{"compound": "pristine Rh(111)", "system": "surface Rh atom (bonded to 9 Rh, and to C of the adsorbate; level with the adsorbate-free surface's top heavy atom; one of 3 alike) beside reacted ZnMe2 (split into CH3Zn (on Rh) and CH3 (on Rh)), coverage 1.01 per nm²", "method": "RPBE ΔSCF on r2SCAN+rVV10 geometries", "remark": "its lab check passed, but had no case like this; other products may be lower", "core-level Rh 3d5/2 binding energy (from the Fermi level, calibrated to one measured line) [eV]": 306.94, "core-level Rh 3d5/2 binding-energy shift (relative to the substrate's own line) [eV]": -0.28}